Computed values

HSE06 on r2SCAN geometries gives a Ga atom (bonded to 5 O; to 4 O without the defect; 2.32 Å from the defect) at interstitial H (charge +1; as a hydroxyl; nearest metals Ga at 2.3 Å, Zn at 2.6 Å, In at 2.8 Å, In at 2.9 Å and In at 3.0 Å) in amorphous InGaZnO4 (remark: such values missed their lab check; a learned potential made the glass; includes a lasting rearrangement of the glass) a nuclear quadrupole coupling constant C_Q of ⁷¹Ga of -17.8 MHz. r2SCAN on r2SCAN+rVV10 geometries gives a surface O atom (bonded to H and Si, and to Zr of the adsorbate; 0.1 Å above the adsorbate-free surface's top heavy atom) beside the adsorbed product of the step O-H* + Zr(NMe2)4 → O-Zr(NMe2)3* + HNMe2 on α-cristobalite SiO2(101) slab with single (Q3) silanols at a coverage of 4.9 nm⁻² (coverage = 0.61/nm2) (remark: the product may have lower forms) a ground-state partial charge on O from Bader analysis of -1.49 e and a Bader charge of O with the core hole (hole charge included) of -1.04 e.